{"formula": "Mg3Nb2O8", "sg": "Cmce, orthorhombic", "xc": "HSE06", "magnetization M [μ_B/atom]": 0.0}